DFT results

Formula & Case & Theory & Remark & Result \\
\hline
clean (111)-oriented Cu$_2$O surface & Cl atom (bonded to Cu of the surface) of reacted SiMe3Cl (split into C3H9Si (on Cu and O) and Cl (on Cu)), coverage = 0.81/nm2 & r2SCAN on r2SCAN+rVV10 geometries & another termination may be more stable; the surface is metastable, as it has a lower form; includes a rearrangement of the slab; other products may be lower & Cl Bader charge (ground state) -0.60 e; Bader charge of Cl with the core hole (hole charge included) 0.03 e; gain in QTAIM electron population of the adsorbate due to the core hole (exaggerates the charge transfer) 0.33 \\
SiHF$_3$* → SiF$_3$* + H* on Si-terminated ZrSi$_2$(021) (c < a < b) & - & rev-vdW-DF2 & - & d(Si–H) at the transition state for the bond being cleaved 1.90 Å; modulus of the imaginary harmonic frequency of the transition structure on a rigid slab 178 cm⁻¹; q$_{Bader}$(ads) at the TS -0.69 e; ΔZPE‡ (forward) -0.11 eV \\
atomic Si adsorbed on Ru/Si-terminated CsCl-type RuSi(110) precovered with 14.4 Si per nm² & 0.97 nm² of surface per periodic cell & r2SCAN+rVV10//rev-vdW-DF2 & the same calculation in rev-vdW-DF2 missed its lab check on clean surfaces; the surface itself rearranges; an adsorbed state may be short-lived & formation energy w.r.t. SiH$_4$(g) + H$_2$(g) 0.27 eV; E$_{ads}$ − E$_{ads}$(clean surface), positive if weaker 0.19 eV \\
intermediate in the aqueous cleavage of the Si-O bond of Si(CH3)F2-OSiH3 (a cluster model of a low-k organosilicate) by water & 3 further explicit waters, in pure water, associative path; at this point: adduct & B3LYP-D4/C-PCM & - & Si–O(leaving group) distance 1.650 Å \\
amorphous Al2O3 with 7.2 F per nm² & ligand transfer F* + SiCl(CH3)3 → Cl* + SiF(CH3)3, which hands Cl to a top Al atom (originally bonded to 2 O and 2 F), 1.11 nm² cell & HSE06-D3(BJ)//r2SCAN+rVV10 & not checked against measurements; one patch of a glass that a learned potential made; the surface is metastable, as it has a lower form & ΔE$_{min}$ of the bound states found relative to the separated reactants -1.45 eV; energy of the separated products relative to the most strongly bound state found 1.28 eV \\
amorphous indium zinc oxide with an atomic In:Zn ratio of 2:1 & O atom (bonded to 2 In and 2 Zn; 2.76 Å from the defect) at an O vacancy holding two H (charge 0; as two H on metals; the missing O was bonded to 1 In and 2 Zn; nearest metals Zn at 2.0 Å, In at 2.1 Å, Zn at 2.3 Å, In at 3.4 Å and In at 3.4 Å) & DFT-r2SCAN & such values missed their lab check; a learned potential made the glass & ¹⁷O quadrupolar coupling constant C_Q 2.47 MHz; EFG asymmetry parameter η 0.74 \\
S in-diffusion at Ir(211) (stepped surface) & S coverage 1.4 atoms/nm², from the most stable surface site to the most stable subsurface site up to 2.15 Å deep & RPBE on rescaled rev-vdW-DF2 geometries & not checked against measurements; the saddle leads to a state with a displaced host atom & overall energy barrier without zero-point correction 4.14 eV \\
MnCl2(10-14) & reaction Mn* + 2 Cl* + H2(g) → Mn vacancy + MnHCl(g) + HCl(g) at a top Mn atom (originally bonded to 5 Cl), 1.58 nm² cell & HSE06-D3(BJ)//r2SCAN+rVV10 & r2SCAN+rVV10 missed its lab check on which materials etch & ΔE$_{rxn}$ per atom removed (overall reaction) 4.65 eV \\